1. α-Al (111)/cubic ScPt$_{3}$ (111) stack: r2SCAN+rVV10 W$_{sep}$ 4.30 J/m^2, minimum atom–atom distance between film and substrate 2.56 angstrom, Φ(Al) − Φ(ScPt$_{3}$) -0.820 eV
2. hexagonal lead iodide (0001) [4H polytype]/orthorhombic antimony selenide (100) stack: r2SCAN+rVV10 W$_{sep}$ 0.167 J/m^2, minimum atom–atom distance between film and substrate 3.81 angstrom, interface dipole Δ -0.0567 eV
3. fcc platinum (111)/trigonal hafnium disulfide (0001) stack: r2SCAN+rVV10 (remark: this method failed a lab check: work of separation) W$_{sep}$ 0.935 J/m^2
4. cubic strontium oxide (100)/rhombohedral calcium cyanamide (01$\bar{1}$2) stack: r2SCAN+rVV10 W$_{sep}$ 0.842 J/m^2, minimum atom–atom distance between film and substrate 2.46 angstrom, interface dipole Δ -1.15 eV
5. hexagonal hafnium (0001)/hexagonal carbon (0001) stack: r2SCAN+rVV10 W$_{sep}$ 1.68 J/m^2, minimum atom–atom distance between film and substrate 2.34 angstrom, Φ(Hf) − Φ(C) 0.301 eV
6. Pna21 MgGeN2(010) on F-43m BN(110): r2SCAN+rVV10 W$_{sep}$ 1.01 J/m^2, minimum atom–atom distance between film and substrate 1.42 angstrom, interface dipole Δ -1.82 eV
7. cubic calcium oxide (100)/rhombohedral SrNiF$_{6}$ (10$\bar{1}$0) stack: r2SCAN+rVV10 W$_{sep}$ 0.783 J/m^2, minimum atom–atom distance between film and substrate 2.38 angstrom, interface dipole Δ -3.14 eV
8. fcc copper (111)/hexagonal ruthenium (10$\bar{1}$0) stack: r2SCAN+rVV10 W$_{sep}$ 3.97 J/m^2, minimum atom–atom distance between film and substrate 2.40 angstrom, Φ(Cu) − Φ(Ru) -0.0610 eV
9. cubic titanium nitride (100)/antifluorite diiridium phosphide (100) stack, lattice match 2: r2SCAN+rVV10 W$_{sep}$ 3.42 J/m^2, minimum atom–atom distance between film and substrate 2.17 angstrom, Φ(TiN) − Φ(Ir$_{2}$P) -2.23 eV
10. delafossite PtCoO$_{2}$ (01$\bar{1}$2)/scheelite calcium tungstate (112) stack: r2SCAN+rVV10 (remark: this method failed a lab check: work of separation) W$_{sep}$ 0.827 J/m^2
11. bcc molybdenum (111)/hexagonal magnesium telluride (10$\bar{1}$0) stack: r2SCAN+rVV10 (remark: this method failed a lab check: work of separation) W$_{sep}$ 1.74 J/m^2
12. cubic strontium fluoride (111)/rhombohedral RbLuSe$_{2}$ (0001) stack: r2SCAN+rVV10 W$_{sep}$ 0.223 J/m^2, minimum atom–atom distance between film and substrate 3.03 angstrom, interface dipole Δ 0.760 eV
13. cubic zinc sulfide (110)/tetragonal tin dioxide (110) stack, lattice match 2: r2SCAN+rVV10 W$_{sep}$ 0.760 J/m^2, minimum atom–atom distance between film and substrate 1.67 angstrom, interface dipole Δ -0.995 eV
14. hexagonal boron nitride (0001)/trigonal SrMg$_{2}$Bi$_{2}$ (0001) stack, lattice match 2: r2SCAN+rVV10 W$_{sep}$ 0.358 J/m^2, minimum atom–atom distance between film and substrate 2.74 angstrom, interface dipole Δ -1.11 eV
15. Fm-3m ZrN(100) on Fm-3m TiC(100): r2SCAN+rVV10 W$_{sep}$ 1.74 J/m^2, minimum atom–atom distance between film and substrate 2.48 angstrom, Φ(ZrN) − Φ(TiC) -2.41 eV
16. hexagonal titanium (0001)/cubic rubidium selenide (111) stack: r2SCAN+rVV10 (remark: this method failed a lab check: work of separation) W$_{sep}$ 0.907 J/m^2